Simulation summary

- CsRbPb2F6 [Amm2]: r2SCAN shifted to the HSE06 gap refractive index n along [100] at λ = 589 nm 1.69, index of refraction for b-polarized light (589 nm) 1.69, real part of the refractive index for E ∥ c at 589 nm 1.67
- CeHfO₈Sr₄ [P2/m, monoclinic]: r2SCAN shifted to the HSE06 gap index of refraction at 589 nm along a principal axis tilted 11° from a 1.90, refractive index n for 589 nm light polarised at 11° to the c axis 1.92, index of refraction for b-polarized light (589 nm) 1.95
- C13H8AgF3N4O3S2 [P-1]: r2SCAN+rVV10 shifted to the HSE06 gap refractive index for 589 nm light polarised at an angle of 28° to the b-axis 1.59, refractive index n for 589 nm light polarised at 32° to the c axis 1.93, index of refraction at 589 nm along a principal axis tilted 34° from a 2.18
- Na₂O₃Pu [C2/c, monoclinic]: r2SCAN shifted to the HSE06 gap refractive index at 589 nm nearly normal to the ab plane 1.79, index of refraction at 589 nm along a principal axis tilted 27° from a 2.07, refractive index for 589 nm light polarised at an angle of 27° to the b-axis 2.17
- C14H17NO5 [P21]: r2SCAN+rVV10 shifted to the HSE06 gap refractive index n at 589 nm for polarisation normal to (100) 1.62, real part of the refractive index for E ∥ c at 589 nm 1.72, index of refraction for b-polarized light (589 nm) 1.75
- AgNaPuS₃ [P2₁/m, monoclinic]: r2SCAN shifted to the HSE06 gap n (λ = 589 nm, E nearly ⊥ bc) 2.30, refractive index n for 589 nm light polarised at 5° to the c axis 2.46, index of refraction for b-polarized light (589 nm) 2.62
- AgAsOSe [P2₁, monoclinic]: r2SCAN shifted to the HSE06 gap refractive index at 589 nm nearly normal to the ab plane 2.75, index of refraction for b-polarized light (589 nm) 2.89, index of refraction at 589 nm along a principal axis tilted 10° from a 3.08
- Cs4Au2BiP [Amm2]: r2SCAN+rVV10 shifted to the HSE06 gap refractive index n along [100] at λ = 589 nm 3.77, index of refraction for b-polarized light (589 nm) 2.43, real part of the refractive index for E ∥ c at 589 nm 3.40